At the HSE06 level, TiO$_2$ (titanium dioxide) (space group Pna2$_1$, no. 33) (-2% strain applied along the [010] axis) shows a computed band gap of 4.9 eV. When unstrained TiO2 (phase not stated) is measured, the band gap is 3.0 eV (298 K). According to HSEsol, Ti$_4$Nb$_3$MoN$_4$ (titanium niobium molybdenum nitride) (space group I4mm, no. 107) has a density of states within about 0.4 eV of the Fermi level of 0.361 states/eV per atom. At the DD-RSH-CAM level, SnH$_4$ (stannane) (space group C2/c, no. 15) (external pressure of 1 GPa) shows a computed smallest direct gap of 7.705 eV. At the HISS level, NbCuB (space group P-62m) shows a computed band gap of 0.0 eV. At the r2SCAN level, CsBe$_4$P$_3$ (cesium beryllium phosphide) (space group P4/mmm, no. 123) shows a lowest optical phonon at the zone centre (negative if imaginary) of 75.86 cm⁻¹, a mean lattice thermal conductivity at 300 K of 9.725 W/(m K), a lattice thermal conductivity across the c axis at 300 K of 12.94 W/(m K), a lattice thermal conductivity along the c axis at 300 K of 3.294 W/(m K) and a mean lattice thermal conductivity at 300 K with a single isotope of each element of 9.725 W/(m K). According to r2SCAN, CuAgB$_2$S$_4$ (space group I$\bar{4}$, no. 82) ((100) plane strained biaxially by -1.2%) has a lowest optical phonon at the zone centre (negative if imaginary) of 61.35 cm⁻¹. According to GW (G0W0 from r2SCAN), Mg2SiO4 (space group P-3m1) has a computed smallest direct gap of 7.859 eV. In experiments on Mg2SiO4 (forsterite, Pnma), the band gap is 8.7 eV (300 K, normal-incidence specular reflectance). At the HSE06 level, TiCoGe (titanium cobalt germanide) (space group P$\bar{6}$2m, no. 189) ((0001) plane strained biaxially by +3.6%) shows a density of states within about 0.2 eV of the Fermi level of 0.275 states/eV per atom, a spin polarisation near the Fermi level of 61.79 %, a largest spin moment on one atom of 1.633 μB and a mean in-plane stress, positive in tension of -5.119 GPa.